When a C atom (bonded to H, 2 C and Sc; C-C 1.41 Å, C-Sc 2.49 Å; one of 10 alike) of intact adsorbed ScCp3 on α-cristobalite SiO2(101) surface with 4.9 single silanol groups per nm² (θ = 0.61 nm⁻²) is calculated with PBEsol ΔSCF on r²SCAN+rVV10 geometries (remark: not checked against measurements; partly dissociated, with a bond stretched by over 18%), the core-level C 1s binding-energy shift (relative to C bonded to H, 2 C and Sc in gaseous ScCp3) is -0.39 eV.